With LAK, we obtain for SrPdPt in Imma (1 + 1 superlattice) (remark: doubtful: it includes the strain energy of another functional's geometry) a ΔHf of -0.8 eV atom⁻¹.
With TPSS, we obtain for Mg3CdSe2S2 in Pm (2 + 2 superlattice) a ΔHf of -1.2 eV atom⁻¹.